Simulation summary

gaseous Ta(NEt)(NH2)3 by PBE0-D3(BJ) -> shortest center-to-ligand Ta-N distance 1.762 Å, upper end of the range of central Ta to ligand N distances 1.991 Å, central Ta atomic charge from intrinsic atomic orbitals 1.47 e, net atomic charge of the central tantalum atom by Bader partitioning 2.61 e
gaseous Ta(NtBu)H(NEt2)2 by PBE0-D3(BJ) -> shortest center-to-ligand Ta-N distance 1.767 Å, upper end of the range of central Ta to ligand N distances 1.982 Å, Ta-H bond length (central atom to ligand) 1.792 Å, central Ta atomic charge from intrinsic atomic orbitals 1.24 e, net atomic charge of the central tantalum atom by Bader partitioning 2.41 e